Within r2SCAN+rVV10, the band of the Ti-O stretch of O bonded to Ga and Ti (one mode per cell) at the reacting site after the step O-H* + TiCl4 → O-TiCl3* + HCl on a-InGaZnO4 surface at a coverage of 6.9 OH/nm² (1.2 nm² cell) (remark: not checked against measurements; one small patch, and a learned potential made the glass; the product may have lower forms) is found to have an out-of-plane IR intensity per cell of 79 km/mol. Interstitial Ta (Ta_i) in α-aluminium oxide (net spin 1 μB at charge +2 and 2 μB at charge +1) was studied in HISS (remark: one charge is never the lowest (negative U); such values missed their lab check), where its ΔE_rel at q = +2, initial geometry q = +1 equals 1.15 eV, its Huang–Rhys factor in charge state +2, starting from the geometry of charge state +1 equals 22, its energy of the effective phonon mode at charge +2, 1D configuration coordinate for the +2/+1 transition equals 41 meV, its ΔE_rel at q = +1, initial geometry q = +2 equals 1.17 eV, its Huang–Rhys factor in charge state +1, starting from the geometry of charge state +2 equals 21 and its energy of the effective phonon mode at charge +1, 1D configuration coordinate for the +2/+1 transition equals 45 meV. Within r2SCAN+rVV10, the reaction BH3(g) + Cl* → BH2* + HCl(g) (exchange with a surface group; the two bonds swap partners) at a surface Ge atom on Ge(111) surface covered with adsorbed chlorine (1.25 nm² cell) is found to have a formed B-Ge bond length in the final state (FS) of 2.11 angstrom. Within ωB97X-D3(BJ), the pre-reactive complex for gas-phase ligand exchange between SiH2F2 and BH3 to form SiH3F and BH2F (singlet) is found to have a B–F distance (bond formed in the reaction) of 2.94 angstrom and a B-F MBO (bond formed on reaction) of 0.00. a polar o-phase (Pca21) HfO2 (111) film with 6 layers of metal ions and vacuum on both sides (polar axis c, 1×2 cell, with 2 × (OH⁻ added on the positive face and H⁺ added on the negative face), doped with 1 Si for Hf per 90 Å² cell, dopants in the outermost cation layer at the polarization's negative face) was studied in r2SCAN+rVV10 (remark: not checked against measurements; sensitive to the arrangement of H), where its E_vac offset change vs. undoped film (P+ face minus P− face) equals -0.30 eV. hydrated HF and H3O⁺ cleaving the Ge-Ge bond of GeH(OH)2-GeH3, a cluster model of Ge (3 further explicit waters, etchant at 1 mol/L, its parts already together, associative path) was studied in ωB97M-V/SMD//B3LYP-D4 (remark: this method missed its lab check), where its ΔE_elec of the reactant complex vs. separated reactants equals -57.0 kJ mol⁻¹, its electronic energy of TS1 (Ge–F bond formation and 2 H transfers) relative to the separated reactants equals 1.1 kJ mol⁻¹, its electronic energy of adduct IM1 with respect to the separated reactants equals 1.1 kJ mol⁻¹, its electronic energy of TS2 (Ge–Ge bond cleavage) relative to separated reactants equals 87.6 kJ mol⁻¹, its electronic energy of the bond-cleaved second intermediate (new substituent at the center) measured from the reactants at infinite separation equals 78.1 kJ mol⁻¹ and its ΔE_elec of the third TS (2 H transfers) relative to the isolated reactants equals 93.1 kJ mol⁻¹. Within LAK on r2SCAN geometries, an O atom (bonded to 1 In, 1 Ga and 1 Zn; 3.07 Å from the defect) at an O vacancy holding one H (charge +1; as H on metal; the missing O was bonded to 1 Ga and 3 Zn; nearest metals Ga at 1.8 Å, Zn at 2.1 Å, Zn at 2.4 Å, Zn at 2.5 Å and In at 3.2 Å) in amorphous In-Ga-Zn-O (In:Ga:Zn = 3:2:1) (remark: such values missed their lab check; a learned potential made the glass) is found to have a ¹⁷O quadrupolar coupling constant C_Q of 3.32 MHz. The removal of one surface atom as TiF4(g) on rutile-phase TiO2(110), fluorinated and restructured, with terminal and bridging F, 2 F having replaced each of 5.2 O per nm² (1.15 nm² cell) was studied in HSE06//r2SCAN+rVV10 (remark: not checked against measurements; a rebuilt layer, which a real surface needn't reach; an upper bound; sensitive to the slab's thickness), where its minimum removal energy over the sites sampled, any ligands coming from the surface equals 1.83 eV. the bond-breaking step CH3CHCH2* → CH2CHCH2* + hydrogen adatom on iridium (211) with a preadsorbed CO density of 7.3 nm⁻² (1.09 nm² cell) was studied in RPBE//rev-vdW-DF2 (remark: the layer rearranges into a higher form than its reference, and a lower one may exist; the layer has a lower arrangement that the search missed; the barrier may be too high, as the path starts above the reactants' lowest state), where its reaction barrier measured from the adsorbed reactant equals 0.59 eV. Within transition-state theory with Eckart tunneling on PBE0-D3(BJ)//ωB97X-D3(BJ), the gas-phase ligand-exchange reaction In(CH3)3 + BBr3 → In(CH3)2Br + BBr2CH3 (remark: not checked against measurements) is found to have a log10 of the high-pressure-limit rate constant (cm³ molecule⁻¹ s⁻¹) at 100 °C of -17.7, a log10 of the high-pressure-limit rate constant (cm³ molecule⁻¹ s⁻¹) at 200 °C of -17.3, a log10 of the high-pressure-limit rate constant (cm³ molecule⁻¹ s⁻¹) at 300 °C of -16.9 and a log10 of the high-pressure-limit rate constant (cm³ molecule⁻¹ s⁻¹) at 400 °C of -16.7. Within PBEsol on HSE06 geometries, Nb on Si's site in beta-Si3N4 [P63/m] (charge -1, spin 1, about Cs symmetry, nucleus: Si with 4 N at 1.69 to 1.75 Å, 3.34 Å from the atom with the most spin, mean of 2 alike) is found to have a site spin magnetisation (Voronoi-cell integration) of 0.011 electrons. Within GGA-PBEsol, the band of the antisymmetric C-H stretch of CH3 bonded to Si (4 modes per cell) at the reacting site after the step O-H* + SiMe3(NC4H8) → O-SiMe2(NC4H8)* + CH4 on α-cristobalite SiO2(101) slab bearing 4.9 single silanols (≡Si-OH) per square nanometer of surface (1.6 nm² cell) (remark: not checked against measurements; the product may have lower forms; rough, from few k-points) is found to have an absolute IR intensity A per cell (E ∥ surface, both directions summed) of 9.1 km/mol.